Computed values

formula, space group, case, functional, remark, result
BSb, F-43m, "(110) surface, 3.7 Å film", DFT-r2SCAN, -, calculated Eg (direct) 1.922 eV
trigonal PtSeTe, "P3m1, no. 156", -, rev-vdW-DF2, -, electronic density of states near the Fermi level (within about 0.2 eV) 0.344 states/eV per atom; mean Fermi speed 5.105 10⁵ m/s
In3Al3P2Sb4, P3m1, "Si substituting for P (next to 4 Al), 16.7% Si", DFT-PBEsol, "doubtful: differences from other cells or methods may come from unequal k-meshes, smearings or other settings", total magnetic moment per cell 0.015 Bohr magnetons; maximum local spin moment 0.002 Bohr magnetons
Ge4Si, C2/m, "(100) surface, 17.2 Å film, hydrogen-capped", DFT-PBEsol, -, ionisation energy 4.39 eV
rhombohedral PbSnSSe, "R3m, no. 160", "(11-20) surface plane, 6.4 Å slab", DFT-PBE, -, surface energy per unit area 0.35 J/m²
tetragonal In2GaAlN4, "I-4, no. 82", "neutral Ga-on-In antisite defect (site 1 of 2), 32 atoms per supercell, pure elements as reference", PBE+D3(BJ), doubtful: it includes the strain energy of another functional's geometry, E_form -0.88 eV
NiAl, -, "(110) film, about 8 Å thick, with Ga for the outermost Al", DFT-PBEsol, -, electronic density of states near the Fermi level (within about 0.2 eV) 0.521 states/eV per atom
trigonal InAl2P3, "P3m1, no. 156", -2.4% biaxial strain in the (0001) plane ({111} of the parent cubic lattice), DFT-PBEsol, -, cell parameter a 3.866 Å; unit-cell parameter c 9.855 Å
ZrTiSi4, P2/c, "(001) surface, 4.3 Å film", vdW-DF-C09, doubtful, work function Φ 3.52 eV
L10 IrV, -, "(110) surface plane, 5.8 Å slab", vdW-DF-cx, -, calculated energy gap 0.00 eV
CsSbF6, R-3, "(11-20) surface, 3.8 Å film", DFT-PBE, -, electron affinity χ 3.54 eV
monoclinic Zr2Ti2GaAl3, "P2/m, no. 10", -, DFT-PBE, -, calculated energy gap 0.00 eV